DFT results

Within PBEsol, PtCdCl6 in R-3 is found to have an effective mass of electrons of 1.10 m_0.
Within LDA, MgHgF4 in Cmmm is found to have an effective mass of electrons of 0.47 m_0.